DFT results

tetragonal CrNiSbO6 (P4_2nm, no. 102) was studied in r2SCAN+U, where its max. atomic-sphere spin moment ms equals 1.59 Bohr magnetons and its stabilization energy of the best altermagnetic state over the best competing magnetic state equals -19 meV per magnetic atom.
Within r2SCAN+rVV10, monoclinic TaCaK5P4 (Cc, no. 9) is found to have an EFG Vzz (Ca) of -2.77 ×10²¹ V/m², a ηQ(Ca) of 0.50, a size of the Ca NMR quadrupolar coupling CQ of 2.73 MHz, a highest NQR transition frequency for Ca of 0.570 MHz, an EFG Vzz (Ta) of 4.07 ×10²¹ V/m² and a ηQ(Ta) of 0.87.